{"compound": "rutile GeO₂", "system": "ruthenium dopant on a germanium site, charge 0, spin 1, about D2h symmetry, nucleus: O with 2 Ge at 1.86 to 1.90 Å and 1 Ru at 1.95 Å, 1.95 Å from the atom with the most spin, mean of 4 alike", "method": "r2SCAN on HSE06 geometries", "¹⁷O nuclear quadrupole coupling e²Qq/h [MHz]": 6.23, "spin-up minus spin-down electron count in the atom's Voronoi cell [electrons]": 0.085}
{"compound": "the reaction Al(iPr-amd)(CH3)* → Al(CH3)* + iPr-amd* on Al-terminated NiAl(100)", "system": "iPr-amd: N,N'-diisopropylacetamidinate", "method": "optB88-vdW//rev-vdW-DF2", "remark": "the same calculation in rev-vdW-DF2 missed its lab check; DFT didn't follow the whole path", "forward barrier E_a,fwd, referenced to the adsorbed reactant [eV]": 0.98}
{"compound": "2H-MoS₂", "system": "sulfur-site vacancy, net magnetization 0 μB (q = 0), 1 μB (q = -1)", "method": "HISS", "remark": "may be a broken-symmetry spin state; such values missed their lab check", "Franck–Condon relaxation energy in charge state 0 after a vertical transition from charge state -1 [eV]": 0.15, "Huang–Rhys factor in charge state 0, starting from the geometry of charge state -1": 7.1, "1D effective phonon energy ħΩ, charge 0, 0/-1 CCD [meV]": 22, "Franck–Condon relaxation energy in charge state -1 after a vertical transition from charge state 0 [eV]": 0.14, "Huang–Rhys factor in charge state -1, starting from the geometry of charge state 0": 7.0, "1D effective phonon energy ħΩ, charge -1, 0/-1 CCD [meV]": 20}
{"compound": "reaction Hf(N(CH3)2)2(NH3)* → Hf(HN(CH3)2)(N(CH3)2)(NH2)* on Hf/N-terminated HfN(100)", "method": "optB88-vdW//rev-vdW-DF2", "remark": "the same calculation in rev-vdW-DF2 missed its lab check; further bonds break past the saddle", "forward barrier E_a,fwd, referenced to the adsorbed reactant [eV]": 0.99}